DFT results

MACE-MPA-0 (machine-learned potential) gives InAlNSb (P3m1) a single-crystal elastic constant C44 of 24.57 GPa.
PBE gives SnPbSi₆ (R3m) a single-crystal elastic constant C44 of 35.77 GPa, a Poisson's ratio (Hill) of 0.245, a polycrystalline longitudinal elastic wave velocity v_l of 5.288 km s⁻¹, a transverse wave speed c_T in a polycrystalline solid of 3.074 km s⁻¹ and a θ_D^el of 350.6 K.
PET-OMat-S (machine-learned potential) gives In₂Te₅ (I4/m) a single-crystal elastic constant C44 of 16.22 GPa, a Poisson's ratio (Hill) of 0.138, a polycrystalline longitudinal elastic wave velocity v_l of 2.471 km s⁻¹, a transverse wave speed c_T in a polycrystalline solid of 1.601 km s⁻¹ and a θ_D^el of 157.1 K.
SevenNet-l3i5 (machine-learned potential) gives Pd₂RuCoGe₂ (P-6m2) a single-crystal elastic constant C44 of 19.85 GPa.
PET-MAD-S 1.6 (machine-learned potential) gives PbZnTe2 (R-3m) a single-crystal elastic constant C44 of 22.85 GPa.
PET-OMat-S (machine-learned potential) predicts that In6PSb5 (P-4m2) has a single-crystal elastic constant C44 of 26.02 GPa, a Poisson's ratio (Hill) of 0.296, a Vickers hardness predicted by an empirical model of 2.901 GPa, a polycrystalline longitudinal elastic wave velocity v_l of 3.537 km s⁻¹, a transverse wave speed c_T in a polycrystalline solid of 1.905 km s⁻¹ and a θ_D^el of 194.1 K.
PET-OMat-S (machine-learned potential) gives TaVC₂ (P4/mmm) a single-crystal elastic constant C44 of 157.7 GPa, a Poisson's ratio (Hill) of 0.238, a polycrystalline longitudinal elastic wave velocity v_l of 7.322 km s⁻¹, a transverse wave speed c_T in a polycrystalline solid of 4.295 km s⁻¹ and a θ_D^el of 651.6 K.
SevenNet-0 (machine-learned potential) predicts that RbZn2BO3H2 (R32) (remark: doubtful: it relaxed to a cell whose proportions differ from the given one's by over 8%) has a single-crystal elastic constant C44 of 7.78 GPa, a Poisson's ratio (Hill) of 0.223, a polycrystalline longitudinal elastic wave velocity v_l of 3.954 km s⁻¹, a transverse wave speed c_T in a polycrystalline solid of 2.362 km s⁻¹ and a θ_D^el of 300.4 K.
PET-OMAD-S (machine-learned potential) gives ordered Mg₀.₅Zn₀.₅Se (P4/mmm) a single-crystal elastic constant C44 of 35.71 GPa, a Poisson's ratio (Hill) of 0.264, a polycrystalline longitudinal elastic wave velocity v_l of 4.790 km s⁻¹, a transverse wave speed c_T in a polycrystalline solid of 2.714 km s⁻¹ and a θ_D^el of 335.1 K.
Stillinger-Weber (force field) gives Cd₃Zn₃SSe₅ (P3m1) a single-crystal elastic constant C44 of 28.95 GPa, a Poisson's ratio (Hill) of 0.283, a polycrystalline longitudinal elastic wave velocity v_l of 4.477 km s⁻¹, a transverse wave speed c_T in a polycrystalline solid of 2.463 km s⁻¹ and a θ_D^el of 281.0 K.
SevenNet-0 (machine-learned potential) predicts that Sc₂YAlO₆ (P-6m2) has a single-crystal elastic constant C44 of 60.31 GPa, a Poisson's ratio (Hill) of 0.345, a polycrystalline longitudinal elastic wave velocity v_l of 7.453 km s⁻¹, a transverse wave speed c_T in a polycrystalline solid of 3.627 km s⁻¹ and a θ_D^el of 522.1 K.
PET-OMAD-S+D3(BJ) (machine-learned potential) predicts that ordered HfS₁.₅Se₀.₅ (P3m1) has a single-crystal elastic constant C44 of 20.85 GPa.